T′-La2CuO4: theory against experiment

### Lattice constant a
| source | value | notes |
|---|---|---|
| GGA-PBEsol | 3.962 Å | calculated |
| r²SCAN | 3.991 Å | calculated |
| GGA-PBE | 4.019 Å | calculated |
| measured | 3.778 Å | tetragonal K2NiF4 type |
| measured | 3.81 Å | tetragonal |
| measured | 3.77 Å | K2NiF4 type |
| measured | 3.814 Å | tetragonal, tetragonal approximation of orthorhombic structure |

### Lattice constant c
| source | value | notes |
|---|---|---|
| r²SCAN | 12.62 Å | calculated |
| GGA-PBE | 12.66 Å | calculated |
| GGA-PBEsol | 12.49 Å | calculated |
| measured | 13.15 Å | tetragonal, tetragonal approximation of orthorhombic structure |
| measured | 13.18 Å | tetragonal |